Simulation summary

BaZnTe2O7 (space group Ama2) / HSE06+D3 / calculated band gap 3.79 eV